Calculated properties

Crystal  Space group  System  Functional  Remark  Surface energy [J/m²]
RuTaHf2  P4/mmm, #123  (110) facet, film thickness 11.3 Å  MS1  doubtful: it includes the strain energy of another functional's geometry  2.1